Calculated properties

TiNi3Zn2 (P-3m1) / r²SCAN+rVV10 / density of electronic states g(E) within roughly 0.4 eV on either side of the Fermi level: 0.657 states/eV per atom
monoclinic Sn4S3Se3Te2 (Pm) / DFT-LDA / density of electronic states g(E) within roughly 0.4 eV on either side of the Fermi level: 0.227 states/eV per atom
orthorhombic SrAg2Al5 (Immm), neutral Al vacancy (2-fold site), supercell of 32 atoms / GGA-PBEsol / density of electronic states g(E) within roughly 0.4 eV on either side of the Fermi level: 0.308 states/eV per atom
V3Co13 (Amm2), neutral Co-on-V antisite (next to 10 Co and 2 V), 32-atom cell / r²SCAN (remark: doubtful) / density of electronic states g(E) within roughly 0.4 eV on either side of the Fermi level: 0.869 states/eV per atom / spin polarisation in the vicinity of the Fermi level: -50.24 % / M_tot per cell: 38.36 Bohr magnetons / largest atomic spin magnetic moment: 2.029 Bohr magnetons
orthorhombic Ir6Rh6Ti3Al (Fmm2) / DFT-LDA / density of electronic states g(E) within roughly 0.4 eV on either side of the Fermi level: 0.843 states/eV per atom
orthorhombic La5Si2Te (Fmmm), neutral La vacancy (3-fold site), supercell of 32 atoms / HSE / density of electronic states g(E) within roughly 0.4 eV on either side of the Fermi level: 0.824 states/eV per atom
monoclinic Pt4Ni3Ga (C2/m), neutral Ni vacancy (next to 4 Ni and 8 Pt), supercell of 32 atoms / r²SCAN / density of electronic states g(E) within roughly 0.4 eV on either side of the Fermi level: 0.817 states/eV per atom / spin polarisation in the vicinity of the Fermi level: -52.25 % / M_tot per cell: 12.38 Bohr magnetons / largest atomic spin magnetic moment: 0.938 Bohr magnetons
tetragonal Sr2Zn4GeSi3 (P-4m2), neutral Si on the Zn site (site 3 of 3), supercell of 30 atoms / HSE / density of electronic states g(E) within roughly 0.4 eV on either side of the Fermi level: 0.157 states/eV per atom
hexagonal BaPd6Ge4 (P-6m2) / HSE / density of electronic states g(E) within roughly 0.4 eV on either side of the Fermi level: 0.346 states/eV per atom
orthorhombic nickel monosilicide (Pmmn), Sb atom occupying a Si lattice site, 1 in every 16 substituted / GGA-PBEsol / density of electronic states g(E) within roughly 0.4 eV on either side of the Fermi level: 0.346 states/eV per atom
tetragonal RhIn6 (P4/mmm) / GGA-PBEsol / density of electronic states g(E) within roughly 0.4 eV on either side of the Fermi level: 0.468 states/eV per atom
trigonal MoReS2Te2 (P3m1) / r²SCAN / density of electronic states g(E) within roughly 0.4 eV on either side of the Fermi level: 0.468 states/eV per atom
monoclinic In2B2As3Sb (Cm), neutral In vacancy (next to 2 As and 2 Sb), supercell of 48 atoms / r²SCAN / density of electronic states g(E) within roughly 0.4 eV on either side of the Fermi level: 0.067 states/eV per atom
trigonal HfNb7Al2C6 (P3m1) / HSE / density of electronic states g(E) within roughly 0.4 eV on either side of the Fermi level: 0.191 states/eV per atom
trigonal Hf2Zr2NbS10 (P3m1), neutral Zr vacancy (site 1 of 2), supercell of 45 atoms / HSE06+D3(BJ) (remark: doubtful: the cells may differ in a second way, such as a distortion that only some of them made, so their differences needn't come from the stated change) / density of electronic states g(E) within roughly 0.4 eV on either side of the Fermi level: 0.048 states/eV per atom
monoclinic In4HgTe3 (P2/c) / HSE / density of electronic states g(E) within roughly 0.4 eV on either side of the Fermi level: 0.322 states/eV per atom